{"formula": "densified a-SiO₂", "case": "one NH3 molecule, at one cell's bottleneck, in a ring of 8 Si and 8 O atoms, centred 1.74 Å from the nearest atom of the undisturbed glass, closest contact H to O 1.82 Å, at the transition state", "xc": "r2SCAN+rVV10", "remark": "the glass is a bond-switching model; one of the path's saddles is unconfirmed, so the barrier may be too low; a lower path may be missing", "7th highest harmonic frequency from the guest-only partial Hessian [1/cm]": 890, "8th highest harmonic frequency from the guest-only partial Hessian [1/cm]": 770, "9th highest harmonic frequency from the guest-only partial Hessian [1/cm]": 590, "10th highest harmonic frequency from the guest-only partial Hessian [1/cm]": 400, "11th highest harmonic frequency from the guest-only partial Hessian [1/cm]": 270}
{"formula": "amorphous InGaZnO₄ cooled from the melt at 3 K/ps", "case": "In atom (neighbours O at 2.07, 2.11, 2.12, 2.16 and 2.19 Å; nearest metal Zn at 2.97 Å; 4.34 Å from the defect) at an O vacancy (charge +1; the missing O was bonded to 1 In, 1 Ga and 2 Zn; nearest metals Ga at 1.6 Å, In at 2.1 Å, Zn at 2.5 Å, Zn at 2.5 Å and Zn at 3.7 Å)", "xc": "LAK on r2SCAN geometries", "remark": "not checked against measurements; a learned potential made the glass; the isotropic part lacks core polarization; this form is never the stable one in HSE06", "¹¹⁵In hyperfine tensor average (Axx + Ayy + Azz)/3 [MHz]": 85.0, "A_min(¹¹⁵In) (hyperfine principal value of smallest magnitude) [MHz]": 81.0, "principal hyperfine parameter Aii of ¹¹⁵In (second largest in magnitude) [MHz]": 82.0, "¹¹⁵In A-tensor principal value (largest by absolute value) [MHz]": 91.0}
{"formula": "YIrSi", "sg": "Pnma", "case": "r2SCAN structure, axes b < a < c", "xc": "LAK + Boltzmann transport with a constant mean free path", "remark": "not checked against measurements", "orbital contribution to the transverse MR ratio (3-axis avg., B·λ = 100 T·nm) [%]": 0.45, "orbital contribution to the transverse MR ratio (3-axis avg., B·λ = 1000 T·nm) [%]": 25, "longitudinal orbital magnetoresistance Δρ/ρ at Bℓ = 100 T nm, averaged over three axes [%]": 0.22, "longitudinal orbital magnetoresistance Δρ/ρ at Bℓ = 1000 T nm, averaged over three axes [%]": 9.6}
{"formula": "surface reaction of acac ligands with adsorbed CH₃OH to adsorbed Hacac and CH₃O on Ru(101̄5)", "case": "Hacac: acetylacetone (enol), acac: acetylacetonate", "xc": "harmonic transition-state theory on r2SCAN+rVV10//rev-vdW-DF2", "remark": "the same calculation in rev-vdW-DF2 missed its lab check on barriers", "log10 of the reverse reaction rate per site in s⁻¹ at unit coverages and 300 °C": 8.2}
{"formula": "non-crystalline HfO₂ carrying 6.7 OH per nm² of surface", "case": "C atom (bonded to 4 C) of intact adsorbed tBuCOOH, coverage 0.84 per nm²", "xc": "PBEsol ΔSCF on r2SCAN+rVV10 geometries", "remark": "its lab check passed, but had no case like this; one small patch, and a learned potential made the glass; at best metastable, as a reacted form is lower", "C 1s core-level binding energy (CLBE, from the surface's pre-adsorption vacuum level, aligned to one measured peak) [eV]": 290.57}